[DFT (PBE)] RuCo2NiSi8 (C2/m), (010) in-plane biaxial strain of +0.5%: longest distance from Ru to its first shell of neighbours = 2.469 Å, strain normal to the (010) plane = -0.542 %
[DFT (PBE)] RuAsP (Pmn21), uniaxially strained by -0.75% along [001]: longest distance from Ru to its first shell of neighbours = 2.517 Å
[DFT (PBE)] marcasite-type RuSb2, (001) in-plane biaxial strain of -2.4%: longest distance from Ru to its first shell of neighbours = 2.647 Å, strain normal to the (001) plane = 1.509 %
[DFT (PBEsol)] RuCo4Ni2 (Cm), (010) in-plane biaxial strain of -1.6%: longest distance from Ru to its first shell of neighbours = 2.511 Å, strain normal to the (010) plane = 1.141 %
[r2SCAN meta-GGA] RuIr5 (C2/m), uniaxially strained by -2.4% along [001]: longest distance from Ru to its first shell of neighbours = 2.738 Å, mean transverse strain = 0.565 %
[r2SCAN meta-GGA] RuRh (C2), +0.5% biaxial strain in the (010) plane: longest distance from Ru to its first shell of neighbours = 2.728 Å, strain normal to the (010) plane = -0.337 %
[DFT (PBE)] RuCoPtSi6 (Imm2), -1% biaxial strain in the (100) plane: longest distance from Ru to its first shell of neighbours = 2.454 Å, strain normal to the (100) plane = 1.287 %
[DFT (PBE)] RuB4 (Pnnm), under 8 GPa: longest distance from Ru to its first shell of neighbours = 2.337 Å, change in volume = -2.928 %